Computed values

La2C2N4ClF (#6) by GGA-PBEsol (remark: doubtful: two programs disagree under PBEsol) -> harmonic average of the effective mass of holes over crystal directions 3.492 m_e
ordered In0.5Ga1.5Se2Te (#8) by GGA-PBEsol -> harmonic average of the effective mass of holes over crystal directions 0.666 m_e
K4SiCN4 (C2/m) by GGA-PBEsol (remark: doubtful) -> harmonic average of the effective mass of holes over crystal directions 3.553 m_e
Sn3Se2Te (#15) by TASK (remark: doubtful: the gap is so narrow that the bands may be inverted) -> harmonic average of the effective mass of holes over crystal directions 0.049 m_e